First-principles data

Formula  Symmetry  System  Functional  ΔE for the lowest-energy Mg↔Si site swap [eV]
MgNa2Si  P6_3/mmc  elements: Mg and Si  r2SCAN  2.01